Computed values

[r2SCAN] Cs3KRe2N6 in Aem2, no. 39: cell volume per atom = 23.1 A^3/atom
[r2SCAN] Mg3CdZn4Si6As12S2 in P1, no. 1, gap: own, wavelength: 589, thickness: 500: calculated energy of the absorption threshold above the fundamental gap = 0.14 eV, calculated Kane energy at the minimum direct band gap = 4.09 eV, index of refraction n for 589 nm light = 3.24, birefringence at 589 nm = 0.064
[r²SCAN+U, at 0 K, by one route] Bi2CdMnO6 in R3: Ps = 89.1 μC/cm²
[r²SCAN+rVV10] KVCl6 in C2/c, no. 15: density ρ = 2.63 g cm⁻³, decomposition energy ΔEd (compound minus competing phases) = 15 meV per atom, cohesive energy of the solid = 3.27 eV per atom